Computed values

Bi₂SiO₅ [Aem2, #39] by DFT (r2SCAN) → formation energy -1.97 eV/atom
BiCdO₂I [Cmc2₁, #36] by r²SCAN+rVV10 → magnetic moment per atom 0.00 μ_B/atom